Simulation summary

Pd3 Si4 Sr2 Zn1 [C222, No. 21], Cu_Pd center (4-fold site), 1 of 9 replaced by PET-OMat-S (machine-learned potential) => substitution energy 0.95 eV
Au1 Ba1 O2 [P6_3/mmc, No. 194], F_O center, 1 of 16 replaced by DFT-LDA (remark: doubtful: it includes the strain energy of another functional's geometry) => substitution energy -1.96 eV
Ag4 Mg6 Y1 [P-6m2, No. 187], Au_Mg center (4-fold site), 1 of 18 replaced by SCAN (remark: doubtful: it includes the strain energy of another functional's geometry) => substitution energy -0.54 eV
Ag2CdGeS4 [Pmn21], Si substituting for Ge, 1 in 4 by HSE06 hybrid DFT => substitution energy -1.00 eV
Ag5 La1 [P6/mmm, No. 191], Pt_Ag center (6-fold site), 1 of 30 replaced by r2SCAN meta-GGA (remark: doubtful) => substitution energy -1.23 eV
Ba3 Na1 O9 Ta2 [P-3m1, No. 164], N_O center (next to 2 Ta), 1 of 18 replaced by DFT (PBEsol) => substitution energy 4.71 eV
N2 Sc1 Y1 [R3m, No. 160], As_N center (site 8 of 8), 1 of 24 replaced by HSE06 hybrid DFT => substitution energy 3.26 eV
S4 V3 [P6_3/m, No. 176], Mn_V center, 1 of 12 replaced by r2SCAN meta-GGA (remark: doubtful: the cells may be in different spin or electronic states, so their differences needn't come from the stated change) => substitution energy -1.32 eV